Computed values

Q: What does r2SCAN+rVV10//rev-vdW-DF2 give for the reaction Ru(C6H6)* → Ru(cyclo[CCHCHCHCHCH])* + H* on Ru/Si-terminated CsCl-type RuSi(110) (remark: this method puts whole depositions too far uphill)?
A: The reaction energy (each species adsorbed separately) is 1.43 eV.

Task: estimate the DD-PBE0 on HSE06 geometries result for the O self-interstitial in rutile SnO$_2$ (charge +1, spin 1/2, about C1 symmetry, nucleus: O with 1 O at 1.31 Å and 2 Sn at 2.09 to 2.34 Å, part of the defect and with the most spin, mean of 2 alike) (remark: the sign means little, as η is near 1).
Answer: quadrupole coupling eQVzz/h of ¹⁷O -13.5 MHz

Q: What does RPBE on r2SCAN+rVV10 geometries give for one Ca adatom on free-standing graphene with a V2(H)4 divacancy, i.e. one H bonded to each of the 4 rim atoms (remark: not checked against measurements)?
A: The barrier to pass through the sheet from where it lands is 1.74 eV and the barrier to pass through the sheet from its deepest site is 1.86 eV.

Q: What does r2SCAN + transition-state theory give for low-density a-InGaZnO$_4$ containing one V_O, ρ = 5.53 g cm⁻³ (168-atom sample no. 3) (remark: a learned potential made the glass; not checked against measurements; corrected for the glass's own relaxation)?
A: The log10 of the defect's diffusivity in cm²/s (at 100 °C, Fermi level at the conduction band minimum, with trapping at charge 0) is -18.5, the log10 of the defect's diffusivity in cm²/s (at 200 °C, Fermi level at the conduction band minimum, with trapping at charge 0) is -15.1, the log10 of the defect's diffusivity in cm²/s (at 300 °C, Fermi level at the conduction band minimum, with trapping at charge 0) is -12.8 and the log10 of the defect's diffusivity in cm²/s (at 400 °C, Fermi level at the conduction band minimum, with trapping at charge 0) is -11.2.

Task: estimate the r2SCAN with half a core hole result for an O atom (neighbours In at 2.03 Å (which has 4 O), In at 2.14 Å (4 O), In at 2.17 Å (6 O); 2.0 Å from the defect) at an O vacancy (charge +2; the missing O was bonded to 4 In; nearest metals In at 2.2 Å, In at 2.2 Å, In at 2.7 Å, In at 3.4 Å and In at 3.7 Å) in amorphous indium gallium zinc oxide with an atomic ratio of In:Ga:Zn = 4:1:1 (1 eV broadening, energy scale calibrated to ZnO's measured peak) (remark: such values missed their lab check; a learned potential made the glass; includes a lasting rearrangement of the glass).
Answer: onset of the O K-edge absorption (where the cross-section reaches 0.25 Mb) 530.98 eV, centroid of the O K-edge absorption (over 528 to 548 eV) 538.04 eV, peak energy of the O K-edge absorption (1st of 2 peaks) 533.3 eV and peak energy of the O K-edge absorption (2nd of 2 peaks) 540.5 eV

Task: estimate the r2SCAN+rVV10 result for the ilmenite phase of NdAlO$_3$ (stress-free, space group R-3) (remark: not checked against measurements; the ilmenite-type cell's phonons weren't tested).
Answer: shortest lattice constant 5.271 Å, middle lattice constant 5.271 Å, longest lattice constant 14.916 Å, volume per formula unit 59.82 Å³ and largest displacement from an ideal site 0.18 Å

Q: What does ωB97X-D3(BJ) give for gaseous Se(OH)(OMe)⁺ (doublet, cation of: hydroxo(methoxo)selenium)?
A: The zero-point energy is 1.520 eV, the lowest harmonic wavenumber is 66 cm-1 and the highest harmonic wavenumber is 3743 cm-1.

Task: estimate the HISS result for the C interstitial near the SiO$_2$/4H-SiC(1-100) interface (1.1 Å into the amorphous SiO2 from interface 1, bonded to 1 C + 1 O at charge +2, bonded to 1 O + 2 Si at charge -2) (remark: one site in one model; one charge is only metastable; includes a wider rearrangement of the stack; the defect moves or rebonds away from this site; the same calculation in HSE06 missed its lab check).
Answer: transition level above valence band of 4H-SiC (-1/-2) 4.07 eV

Q: What does r2SCAN+rVV10 give for methoxytrimethylsilane adsorbed on amorphous Al$_2$O$_3$ surface bearing 7.2 OH groups per nm² (1.11 nm² cell) (remark: one patch of a glass that a learned potential made; the slab has a lower form)?
A: The shortest distance from the molecule's O to the surface's Al is 1.98 Å, the elongation of the molecule's most stretched Si-O bond on adsorption is 4 % and the net Bader charge of the adsorbed molecule is 0.00 e.

Task: estimate the rev-vdW-DF2 result for SiC adsorbed on Mo(110).
Answer: shortest bond from adsorbate C to surface Mo 2.06 Å, shortest bond from adsorbate Si to surface Mo 2.56 Å and C-Si bond length within the adsorbate 1.91 Å

Task: estimate the PBEsol + Landauer transport result for the fcc Cu(111)/TaN(001)/fcc Cu(111) junction with 4 atomic layers of rock-salt TaN (listed from the bottom up, matched at 5:3:5 surface cells, strained by up to 2.8%, each crystal's close-packed rows turned from the last one's by 14° then 14°, the two leads aligned) (remark: the same calculation in r2SCAN missed its lab check on sharp joins of pure metals; an idealized interface).
Answer: specific resistance 2.24 fΩ m², mean electron reflection probability 71.3 % and Landauer conductance per area 0.3189 ×10¹⁵ S/m²

Task: estimate the PBE0-D3(BJ)//ωB97X-D3(BJ) result for the electron-induced ionization and fragmentation of an isolated Pd(OAc) molecule into atomic palladium and a rearranged OAc⁺ ion (2 outgoing electrons) (remark: not checked against measurements).
Answer: thermochemical threshold energy at 0 K 10.67 eV

Task: estimate the rev-vdW-DF2 result for inward diffusion of O at the Al-terminated Al3Ti(110) surface (the most weakly bound atom of an adsorbed layer of 10.0 O atoms/nm² (7 per cell), with the others left on the surface, from its most stable site on the surface to that up to 2.15 Å deep) (remark: not checked against measurements; the layer reconstructs the surface, and other reconstructions may be lower; metastable, as a structure with one of the layer's atoms under the surface lies lower; rough, as the saddle is mainly a motion of other atoms).
Answer: zero-point correction to the barrier -0.03 eV and rate prefactor (300 °C) 7.1e+12 s⁻¹

Task: estimate the DD-r2SCAN result for interstitial Zr in diamond cubic Si (Fd-3m) (in its lowest form at each charge) (remark: the spin is unsure).
Answer: lowest principal value of the elastic dipole (positive if it expands the crystal) (charge +2, Fermi level at the valence band top) 10.8 eV, middle principal value of the elastic dipole (positive if it expands the crystal) (charge +2, Fermi level at the valence band top) 10.8 eV and highest principal value of the elastic dipole (positive if it expands the crystal) (charge +2, Fermi level at the valence band top) 12.3 eV

Q: What does LAK on r2SCAN geometries give for an In atom (bonded to 6 O; 3.52 Å from the defect) at an O vacancy holding one H (charge -1; as H on metal; the missing O was bonded to 1 In, 1 Ga and 1 Zn; nearest metals In at 2.0 Å, Zn at 2.1 Å, Ga at 2.6 Å, Ga at 3.2 Å and Zn at 3.5 Å) in amorphous indium gallium zinc oxide with an atomic ratio of In:Ga:Zn = 1:2:1 (remark: such values missed their lab check, which had only other elements; a learned potential made the glass; metals trap two of the electrons, and in HSE06 such forms are almost never as stable as charge +1; includes a lasting rearrangement of the glass; the sign means little, as η is near 1)?
A: The quadrupole coupling C_Q of ¹¹⁵In is -138 MHz.

Task: estimate the r2SCAN ΔSCF result for the Al–N complex (Al$_{C}$–N$_{C}$) in C (Fd-3m) (charge 0, atom: N with 3 C at 1.51 Å and 1 Al at 1.76 Å, part of the defect) (remark: such values missed their lab check).
Answer: core-level N 1s binding-energy shift (relative to N on C's site at charge +1) -2.30 eV, initial-state part of the N 1s shift (relative to N on C's site at charge +1) -2.81 eV and final-state (screening) part of the N 1s shift (relative to N on C's site at charge +1) 0.51 eV